Computed values

r²SCAN gives a Zn atom (bonded to 4 O at 1.88 to 2.12 Å) in amorphous InGaZnO4 (defect-free, quenched sample 7) (remark: such values missed their lab check; a learned potential made the glass) a QCC C_Q for Zn-67 of 30.7 MHz and an EFG asymmetry parameter η of 0.73.